Simulation summary

Formula  Space group  System  Theory  Bader atomic charge at a single As site (distance to defect centre: 0.8 Å) [e]  Bader atomic charge at a single As site (distance to defect centre: 2.3 Å) [e]  Average Bader charge of 3 Ga atoms 2.6 Å from the defect center [e]  Average Bader charge of 3 As atoms 4.0 Å from the defect center [e]  Average Bader charge of 3 As atoms 4.2 Å from the defect center [e]  Average Bader charge of 5 Ga atoms 4.6 Å from the defect center [e]
zinc-blende GaAs  F-43m  As on Ga's site next to interstitial H, charge +1  r2SCAN  -0.24  0.09  0.66  -0.48  -0.64  0.66